Simulation summary

Task: estimate the r2SCAN result for Al<sub>2</sub>INaS<sub>3</sub> in Cm.
Answer: lowest optical phonon at the zone centre (negative if imaginary) 38.95 cm⁻¹, mean electronic relative permittivity 3.700 and long-wavelength refractive index (mean over directions) 1.924

Task: estimate the PBEsol result for InLa<sub>6</sub>Sn<sub>3</sub> in Pmm2.
Answer: density 7.002 g/cm³, mean distance to the nearest neighbour 3.180 Å, lattice constant a 5.040 Å, lattice constant b 8.407 Å, lattice constant c 7.301 Å and mean distance from the Sn site to its 9 nearest neighbours 3.305 Å

Task: estimate the HSE06 result for Rh4Ni in I4/m (remark: without LO-TO splitting).
Answer: highest zone-center phonon frequency 222 cm-1

Task: estimate the PBEsol result for N<sub>5</sub>Nb<sub>4</sub>V in P-6m2.
Answer: density 7.994 g/cm³, mean distance to the nearest neighbour 2.176 Å, lattice constant a 2.900 Å, lattice constant c 14.05 Å and mean distance from the V site to its 6 nearest neighbours 2.111 Å